Computed values

r2SCAN predicts that alpha-osmium tetraphosphide (010) (P2$_1$/c) (9.3 Å slab) has an ionization energy of 5.61 eV. GAM predicts that a neutral vacant selenium site (3-fold site) in a sheet of Mg$_2$Al$_2$S$_2$Se$_3$ (calculated in a cell of 36 atoms) has an ionization energy of 4.59 eV. HSE06 gives perovskite ScVO$_3$ (001) (5.0 Å slab) an ionization energy of 5.29 eV. HISS+SOC predicts that tetragonal CdHg$_2$ZnS$_4$ (100) (I-42m) (8.6 Å slab) has an ionization energy of 7.31 eV. LDA gives monoclinic Tl$_2$HgBr$_4$ (001) (C2/m) (7.4 Å slab) an ionization energy of 5.86 eV. r2SCAN+D3(BJ) gives a 2D sheet of monoclinic CdZn$_2$Se$_3$ (P2$_1$/m) (N = 2 layers) an ionization energy of 6.15 eV. rev-vdW-DF2 predicts that a 2D sheet of orthorhombic GST124 (Pbam) (N = 2 layers) has an ionization energy of 4.45 eV. LDA predicts that tetragonal ordered Sr$_{0.8}$Ca$_{0.2}$O (001) (I4/m) (5.1 Å slab) has an ionization energy of 3.87 eV. r2SCAN+rVV10 gives a 2D sheet of monoclinic Sn$_3$Ge$_2$S$_2$Se$_8$ (Cm) (N = 2 layers) (remark: doubtful) an ionization energy of 6.19 eV. PBEsol predicts that monoclinic ordered CdS$_{0.2}$Te$_{0.8}$ (010) (Cm) (4.5 Å slab) has an ionization energy of 5.48 eV. r2SCAN+D4 gives orthorhombic Ca$_2$BN$_2$F (001) (Pnma) (9.9 Å slab) an ionization energy of 4.49 eV. PBEsol predicts that the (110) surface of CaLaAgTe3 (P21/m) (7.7 Å film) has an ionization energy of 4.48 eV. r2SCAN predicts that chalcopyrite silver thiogallate (110) (I-42d) (8.0 Å slab) has an ionization energy of 6.16 eV. optB88-vdW gives orthorhombic silicon disulfide (100) (Pna2$_1$) (11.7 Å slab) an ionization energy of 6.51 eV. HSE06 predicts that hexagonal Ca$_3$InN$_3$ (0001) (P6$_3$/m) (12.5 Å slab) has an ionization energy of 4.44 eV. WC gives monoclinic ordered Mg$_{0.5}$Hg$_{0.5}$S (010) (Cm) (9.4 Å slab) (remark: doubtful: the cell's symmetry or starting geometry may have kept it from a lower structure) an ionization energy of 5.60 eV. HISS predicts that trigonal Y$_3$ScC$_2$Se$_2$ (11-20) (P3m1) (3.7 Å slab) has an ionization energy of 4.16 eV. LDA gives tetragonal In$_2$AlPSb$_2$ (100) (I-4m2) (6.6 Å slab) an ionization energy of 4.90 eV. PBEsol+D3(BJ) predicts that the (100) surface of In4AlN5 (I-4m2) (5.1 Å film) (remark: doubtful: the cells may differ in a second way, such as a distortion that only some of them made, so their differences needn't come from the stated change) has an ionization energy of 5.02 eV. rev-vdW-DF2 predicts that a 2D sheet of monoclinic ordered MoSe$_{0.5}$S$_{1.5}$ (Pm) (N = 2 layers) (remark: doubtful) has an ionization energy of 5.89 eV. SG4 gives K2NiF4-type dicalcium silicate (100) (5.3 Å slab) an ionization energy of 3.78 eV. HSE06 gives the (010) surface of ScGaN2 (Cm) (8.4 Å film) an ionization energy of 4.77 eV. HISS+SOC predicts that a 2D sheet of monoclinic PdTeO$_3$ (P2$_1$/m) (N = 2 layers) has an ionization energy of 6.19 eV. r2SCAN gives hexagonal yttrium fluoroselenide (11-20) (P6$_3$/mmc) (7.9 Å slab) an ionization energy of 5.76 eV. vdW-DF3-opt1 predicts that the (100) surface of Pb3O4 (Pbam) (17.0 Å film) has an ionization energy of 6.22 eV. optPBE-vdW predicts that monoclinic RbInP (010) (C2/m) (6.2 Å slab) has an ionization energy of 2.99 eV. HISS gives monoclinic K$_2$S$_2$O$_5$ (010) (P2$_1$/m) (12.3 Å slab) an ionization energy of 6.90 eV. HSE06 gives orthorhombic ordered AgCl$_{0.5}$Br$_{0.5}$ (100) (Fmm2) (16.8 Å slab) an ionization energy of 6.95 eV. HSE06 gives orthorhombic ThCrS$_3$ (100) (Pnma) (7.1 Å slab) (remark: not the ground state) an ionization energy of 5.24 eV. HSE06 gives monoclinic CdZnSeTe (010) (Cc) (8.6 Å slab) an ionization energy of 6.01 eV. HISS+SOC predicts that orthorhombic In$_5$PAs$_2$Sb$_2$ (100) (Imm2) (8.8 Å slab) has an ionization energy of 5.37 eV. EV93 gives the (100) surface of BaSbO2Cl (Cmcm) (11.6 Å film) an ionization energy of 4.55 eV.